[HSE06 hybrid DFT] diamond-cubic Ge (Fd-3m), interstitial H, at the measured lattice, charge 0, spin 1/2, about D3d symmetry, nucleus: Ge with 4 Ge at 2.45 Å, 4.02 Å from the atom with the most spin, mean of 12 alike (remark: this charge is never the stable one; probably depends on the cell's size; the isotropic part lacks core polarization): ⁷³Ge principal hyperfine coupling constant of smallest magnitude = -5.07 MHz, ⁷³Ge principal hyperfine coupling constant of intermediate magnitude = -5.21 MHz, germanium-73 hyperfine interaction along the principal axis of strongest coupling = -5.29 MHz
[HSE06 hybrid DFT] Ge dangling bond (backed by two Si and one Ge) with Sb in place of the Ge near the interface of SiO2 on relaxed Si0.5Ge0.5(001), 0.9 Å into the Si0.5Ge0.5 from interface 1 (remark: one site in one model; one charge is only metastable; this method missed its lab check): (+1/0) charge transition level above the VBM of Si0.5Ge0.5 = -1.46 eV